Calculated properties

Within TPSS, tetragonal La2Ru2GeSi [P4mm, No. 99] is found to have a N(E) within ~0.4 eV of EF of 0.687 states/eV per atom.

Within r2SCAN meta-GGA, a Ge-on-Al substitution (next to 8 Al and 4 Cu) in tetragonal Cu-Al compound CuAl4 [I4/mmm, No. 139] (x_Ge = 12.5%) is found to have a N(E) within ~0.4 eV of EF of 0.326 states/eV per atom.

Within PET-OMat-S (machine-learned potential), a neutral S vacancy in rhombohedral LaYSeS [R3m, No. 160] (28-atom supercell, elemental reference states) is found to have a defect formation energy of 4.58 eV.

Within PBEsol+DMFT, cubic cobalt nickel copper silicide CoNiCuSi [F-43m, No. 216] is found to have a maximum long-time d-shell magnetic moment in the paramagnetic phase of 0.274 μB and a largest instantaneous d-shell magnetic moment of 1.378 μB.